When BaSrPb2O6 [I-42m] is calculated with AM05 (remark: doubtful: the cell and its end members may not have kept one structure), the energy of mixing from BaPbO3 and SrPbO3 in the I4/mcm structure is 0.323 meV/atom.